Simulation summary

tetragonal HfTaC2 (P4/mmm, tetragonal) by RPBE → calculated bandgap 0.0 eV
ZnSnSb2 (I-42d), +2.4% biaxial strain in the (001) plane by PBEsol → calculated bandgap 0.0 eV; vs experiment: unstrained ZnSnSb2 (chalcopyrite, I-42d): band gap 0.4 eV (298 K)
rhombohedral BiAlO3, -2.25% equibiaxial strain in (0001), other strain components zero by LDA → calculated bandgap 2.6 eV
cubic calcium hafnate by PW91 → calculated bandgap 3.7 eV
layered hexagonal scandium mononitride, ε_[0001] = -1%, uniaxial by PBEsol0 → calculated bandgap 2.1 eV; vs experiment: unstrained ScN (Fm-3m): band gap 0.9 eV
rhombohedral Li4Rh2HgSi (R3m, rhombohedral) by PBEsol → calculated bandgap 0.0 eV
HfZrTi2O8 (C222), +2% uniaxial strain along [010] by PBE0 → calculated bandgap 4.5 eV
SiGe (Cm) by LDA → calculated bandgap 0.5 eV; vs experiment: Si0.5Ge0.5 (alloy, amorphous): optical gap 1.45 eV (film, hydrogenated a-Si,Ge:H, about 50 at.% Ge, glow discharge, Tauc plot)